Simulation summary

Within optB86b-vdW, MnCoSe₂ in P4̄m2 (remark: doubtful) is found to have a lowest zone-center optical phonon frequency (negative if imaginary) of 118.8 cm⁻¹.
Cd₃Be₂Se₂Te₃ in R3m was studied in r2SCAN, where its lowest zone-center optical phonon frequency (negative if imaginary) equals 20.71 cm⁻¹.
Cs₂Cd₂F₄BrCl in I4mm was studied in r²SCAN+D4, where its lowest zone-center optical phonon frequency (negative if imaginary) equals 48.98 cm⁻¹, its average ε∞ equals 2.509, its orientationally averaged refractive index in the long-wavelength limit equals 1.584 and its extraordinary minus ordinary refractive index equals 0.050.
Within r2SCAN, Zr₃NiO in Cmcm (under biaxial strain of +2% in the (001) plane) is found to have a lowest zone-center optical phonon frequency (negative if imaginary) of 84.79 cm⁻¹.
LaScGa₂ in P4/mmm (uniaxially strained by -0.5% along [001]) was studied in PBEsol, where its lowest zone-center optical phonon frequency (negative if imaginary) equals 89.32 cm⁻¹.
LaTaN₂O in Pmc2₁ was studied in MACE-MPA-0 (machine-learned potential), where its lowest zone-center optical phonon frequency (negative if imaginary) equals 71.50 cm⁻¹.
MgMnCo₂ in P4/mmm (under biaxial strain of -0.75% in the (001) plane) was studied in PET-OMat-S (machine-learned potential), where its lowest zone-center optical phonon frequency (negative if imaginary) equals 193.0 cm⁻¹.
SrLa₂PbO₆ in R3̄ (lattice parameters set to SrLa₂SnO₆ values) was studied in r2SCAN, where its lowest zone-center optical phonon frequency (negative if imaginary) equals 106.2 cm⁻¹, its average ε∞ equals 4.317, its orientationally averaged refractive index in the long-wavelength limit equals 2.078 and its extraordinary minus ordinary refractive index equals -0.081.
GaAl₃BP₅ in R3m (lattice parameters set to GaAl₃BAs₅ values) was studied in r2SCAN, where its lowest zone-center optical phonon frequency (negative if imaginary) equals 71.62 cm⁻¹.
Rb₂LiAlF₆ in P3̄m1 was studied in HSE06, where its lowest zone-center optical phonon frequency (negative if imaginary) equals 32.30 cm⁻¹.
Within r2SCAN, Li₂NaInCl₆ in R3 (under biaxial strain of -2.4% in the (101̄0) plane) is found to have a lowest zone-center optical phonon frequency (negative if imaginary) of 89.76 cm⁻¹.
Within PET-OMat-S+D3(BJ) (machine-learned potential), LuSb₂O₄Cl in P4/mmm is found to have a lowest zone-center optical phonon frequency (negative if imaginary) of 76.90 cm⁻¹, a lattice thermal conductivity at 300 K, averaged over x, y and z of 5.328 W/m-K, a κL perpendicular to c at 300 K of 7.064 W/m-K, a c-axis lattice thermal conductivity at 300 K of 1.858 W/m-K and an isotropic average of the lattice thermal conductivity tensor at 300 K in the absence of isotopic disorder of 5.369 W/m-K.